DFT results

crystal & theory & shear modulus μ [GPa] & Young's modulus of elasticity [GPa] \\
\hline
L21 Co$_{2}$FeGe & DFT-r2SCAN & 102 & 265 \\